GaNbZr (space group I4/mmm, tetragonal), under uniaxial strain of +2% in the [110] direction
functional: GGA-PBEsol
atomic volume: 18.6 Å³ per atom

GaHg2CuS4 (space group Fmm2, orthorhombic)
functional: r²SCAN
atomic volume: 22.1 Å³ per atom

NdLa3Te4Cl4 (space group P-1, triclinic)
functional: PET-OMat-S (machine-learned potential)
configurational energy (I4mm ordering taken as zero): -0.737 meV/atom

PtLi2Cl6 (space group Fm-3m, cubic)
functional: OFR2
electron band mass: 0.54 m₀

Ni6Ti4ScMg (space group I4/mmm, tetragonal)
functional: mBEEF
calculated E_gap: 0.00 eV

K2FeRuO6 (space group R3m), -1% uniaxial strain along [0001]
functional: SevenNet-l3i5 (machine-learned potential)
atomic volume: 14.5 Å³ per atom

HfZrS2Se2 (space group P2/m)
functional: r²SCAN+D3(BJ)
lattice parameter a: 6.054 Å
length of lattice vector b: 3.697 Å
lattice parameter c: 6.411 Å
D_calc: 5.692 g/cc
avg. NN distance rNN: 2.587 Å
conventional unit cell angle β: 91.03 degrees

CuBaSeO6 (space group P312, trigonal), cell parameters taken from BaCuTeO6
functional: r²SCAN
avg. NN distance rNN: 1.934 Å
average Se-site bond length (6 nearest neighbors): 1.812 Å

C10Cl8 (space group P21/c)
functional: HSE06+D3
D_calc: 1.926 g/cc
avg. NN distance rNN: 1.529 Å
lattice parameter a: 11.12 Å
length of lattice vector b: 6.238 Å
lattice parameter c: 11.36 Å
conventional unit cell angle β: 117.9 degrees

HfNi2Al5 (space group I4/mmm)
functional: RPA@r²SCAN
heat of formation: -0.52 eV per atom

AlTi4C2O (space group P-6m2, hexagonal), cell parameters taken from Ti4GaC2O
functional: AM05
average DOS within approximately ±0.2 eV of the Fermi level: 0.370 states/eV per atom

SrPbSSe (space group R3m)
functional: MACE-MPA-0 (machine-learned potential)
G_VRH: 25.35 GPa
VRH Young's modulus: 63.48 GPa
c11: 75.41 GPa
c12: 22.62 GPa
c13: 30.41 GPa
c33: 66.17 GPa

Nb5MnIr4 (space group P4/mmm)
functional: HSE
calculated E_gap: 0.00 eV

SiC (space group Imm2, orthorhombic)
functional: rev-vdW-DF2
lattice parameter a: 2.917 Å
length of lattice vector b: 13.06 Å
lattice parameter c: 5.677 Å
D_calc: 2.463 g/cc
avg. NN distance rNN: 1.723 Å
measured: SiC (hexagonal, P63mc): density = 3.2 g/cm³ (300 K)

Ta3Co (space group Cmcm)
functional: GGA-PBEsol
K0: 211 GPa

SnIn2Pd6Sb (space group P-6m2, hexagonal)
functional: GGA-PBEsol
average DOS within approximately ±0.2 eV of the Fermi level: 0.464 states/eV per atom

AlPu3 (space group P4mm, tetragonal)
functional: HSE
net magnetization: 0.00 μB per atom

Bi6O8S (space group R-3)
functional: GGA-PBEsol
median energy of optical excitations: 4.782 eV

BaCaAg2As2 (space group P-3m1)
functional: evGW0@r²SCAN
calculated Eg^dir: 0.337 eV

HfSrSe3 (space group Amm2, orthorhombic), cell parameters taken from BaHfSe3
functional: HSE
calculated Eg^dir: 1.482 eV
median energy of optical excitations: 4.230 eV

AgCu2Sb4 (space group R-3m)
functional: r²SCAN+SOC
atomic volume: 22.5 Å³ per atom

CdSnO2 (space group Pmn21), +0.75% uniaxial strain along [010]
functional: rev-vdW-DF2
elastic strain energy: 0.023 meV/atom
uniaxial stress (+ tensile, − compressive): 0.276 GPa

C (space group C2/m, monoclinic), under uniaxial strain of -1% in the [100] direction
functional: mBJ
calculated E_gap: 4.48 eV
measured: unstrained C (phase not stated): band gap = 5.4 eV

Al2GaIn3P6 (space group C222, orthorhombic)
functional: GGA-PBEsol
heat of formation: -0.35 eV per atom